BiSeI (Pnma), (010) surface, 4.2 Å film by HSEsol -> calculated band-gap energy 2.75 eV; vs measured: bulk BiSeI (SbSI type, Pnma): band gap 1.32 eV